Calculated properties

formula, symmetry, functional, elastic shear modulus [GPa], Young's modulus [GPa]
CdO₃₂Sr₃V₁₂, C2/m, r2SCAN+U, 36, 90
SbTaTi, I4/mmm, r2SCAN meta-GGA, 44, 117
O₁₅Pb₅TiZr₄, Cm, r2SCAN meta-GGA, 53, 140
cubic double perovskite Ba₂IrO₆Y, -, r2SCAN meta-GGA, 78, 199
Cu₂Ti₃, I4/mmm, r2SCAN+rVV10, 57, 150
NaP₂S₆Sc, Fdd2, r2SCAN meta-GGA, 9, 24
O₁₂Sr₄TiZr₃, P-1, r2SCAN meta-GGA, 90, 229
Mg₇Mo₁₆O₃₂Pt, P1, r2SCAN+U, 43, 119
As₂LaPtSr, C2/m, r2SCAN meta-GGA, 36, 92
BiCd2AlO6, P21/c, r2SCAN meta-GGA, 81, 212
Ruddlesden-Popper Mo₂O₇Sr₃, I4/mmm, r2SCAN meta-GGA, 75, 195
NbRu₂Sc, Fm-3m, r2SCAN meta-GGA, 99, 256
Ag₈Na₃Rb, P3m1, r2SCAN meta-GGA, 19, 49
AsLuO₄, I4₁/amd, r2SCAN meta-GGA, 68, 177
F₁₄Nb₂Se, P2₁/c, r2SCAN+rVV10, 6, 16
Se₂Si, P2₁/c, r2SCAN+rVV10, 8, 21
PdSc₂, Fd-3m, r2SCAN meta-GGA, 33, 89
InS₄Zr₂, P2/m, r2SCAN+rVV10, 20, 52
GaIn₃N₄, P6₃mc, r2SCAN meta-GGA, 66, 174
Cu2GaBSe4, I-4, r2SCAN meta-GGA, 40, 104
AlO₄Ta, C2/m, r2SCAN meta-GGA, 88, 229
Gd4Ni3C5, C2/m, r2SCAN meta-GGA, 53, 138
Sc3HfO6, P21/m, r2SCAN meta-GGA, 94, 244
InSb2Se3, C2/m, r2SCAN+rVV10, 8, 21
Si₆TaW₂, C222, r2SCAN meta-GGA, 169, 404
Na2LiNi3O6, P-1, r2SCAN+U+rVV10, 82, 205
Cu₃GaSe₄, I-42m, r2SCAN meta-GGA, 20, 55
IrPr₂RuSi₂, P-4m2, r2SCAN meta-GGA, 55, 136
GaSiTc, I4mm, r2SCAN meta-GGA, 159, 377
DyP₂Ru₂, I4/mmm, r2SCAN meta-GGA, 109, 272
La4YN5, I4/m, r2SCAN meta-GGA, 75, 190
Cu₂GaS₃, Cc, r2SCAN+rVV10, 31, 83